We ran DFT-PBEsol on BiOS (I4/mmm) and found that its lowest optical phonon at the zone centre (negative if imaginary) is 59.95 cm⁻¹. We ran DFT-PBEsol on thallium(I) hexafluoroantimonate (R-3) and found that its lowest optical phonon at the zone centre (negative if imaginary) is 36.78 cm⁻¹, its mean electronic relative permittivity is 2.531, its long-wavelength refractive index (mean over directions) is 1.591 and its birefringence (extraordinary less ordinary index) is 0.024. When LuNiP<sub>2</sub> (P4/nmm) is calculated with MACE-MPA-0 (machine-learned potential), the lowest optical phonon at the zone centre (negative if imaginary) is -283.8 cm⁻¹. When GeRe<sub>3</sub> (Pm-3n) is calculated with MACE-MPA-0 (machine-learned potential), the lowest optical phonon at the zone centre (negative if imaginary) is -87.87 cm⁻¹. When Ti3Ag3Co2 (R-3m) is calculated with SevenNet-l3i5 (machine-learned potential), the lowest optical phonon at the zone centre (negative if imaginary) is -136.4 cm⁻¹. When VMoGe3As (Cm) is calculated with MACE-MPA-0 (machine-learned potential), the lowest optical phonon at the zone centre (negative if imaginary) is 75.29 cm⁻¹. When V2Ni3 (Cmcm) is calculated with DFT-PBEsol, the lowest optical phonon at the zone centre (negative if imaginary) is 145.4 cm⁻¹. We ran DFT-PBEsol on V<sub>4</sub>W (I4/m) and found that its lowest optical phonon at the zone centre (negative if imaginary) is 174.9 cm⁻¹. When Sr2Rh2Fe (Immm) is calculated with PET-OMat-S (machine-learned potential) (remark: not the ground state), the lowest optical phonon at the zone centre (negative if imaginary) is 91.17 cm⁻¹. When CuZnInSe3 (Cm) is calculated with MACE-MPA-0+D3(BJ) (machine-learned potential), the lowest optical phonon at the zone centre (negative if imaginary) is 52.68 cm⁻¹. We ran SevenNet-0 (machine-learned potential) on ordered Hf<sub>0.5</sub>Zr<sub>0.5</sub>V<sub>3</sub>N<sub>4</sub> (Fmmm) and found that its lowest optical phonon at the zone centre (negative if imaginary) is -180.5 cm⁻¹. We ran DFT-PBEsol on Ni<sub>2</sub>P<sub>2</sub>Sr (I4/mmm) and found that its lowest optical phonon at the zone centre (negative if imaginary) is 91.05 cm⁻¹.